Simulation summary

| crystal | symmetry | system | theory | result |
|---|---|---|---|---|
| monoclinic ordered Ge$_{0.75}$Si$_{0.25}$ (100) | #11 | 13.7 Å film with H-terminated surfaces | HSEsol | ionization potential 4.67 eV |
| NiTa2S6 | C2/m | sheet, 2 layers | HSE06+D3(BJ) | ionization potential 5.90 eV |
| triclinic Cu$_{2}$Au$_{13}$ | #2 | - | DFT-HSE06 | DOS near E$_{F}$ (about ±0.4 eV) 0.229 states/eV per atom |
| tetragonal CoRh$_{4}$Ir$_{5}$ | #123 | - | DFT-r2SCAN | unit-cell parameter a 2.697 angstrom; c-axis length 18.82 angstrom |